Within PBEsol, BaCu2BP in I4mm is found to have a bulk modulus of 77 GPa.
Within r²SCAN, ordered MgSn0.5Si0.5N2 in I-42m (pressurized to 10 GPa) is found to have a lattice constant a of 4.436 Å, a lattice constant c of 9.288 Å, a density of 4.569 g/cm³, a mean distance to the nearest neighbour of 1.850 Å, a shortest distance from Si to its first shell of neighbours of 1.742 Å and a longest distance from Si to its first shell of neighbours of 1.742 Å.
Within r2SCAN+SOC, Y3Lu3Ru4In2 in I4/mmm is found to have a formation energy of -0.52 eV/atom.
Within PBEsol, Mg3BAsO3 in P6_3/mmc is found to have a formation energy of -1.95 eV/atom.